DFT results

With r2SCAN meta-GGA, we obtain for SnGe2O6 in P1 (ordering with P1 symmetry, 67% of pairs unlike) an energy relative to the C2 ordering with 67% unlike pairs of 0.035 meV atom⁻¹.